DFT results

We ran r2SCAN meta-GGA on interstitial H next to interstitial H in wurtzite ZnO in P63mc and found that its binding energy (positive means attraction) for H$_\text{i}$ (q = +1) + H$_\text{i}$ (q = +1) -> (H$_\text{i}$–H$_\text{i}$) (q = +2) is -0.28 eV.